First-principles data

At the the study of adsorption in HSE06 (starting from r²SCAN's structures) level, the Ti₂InN MAX phase(101̄0) surface shows a Cl adsorption energy (HSE06) of -1.84 eV.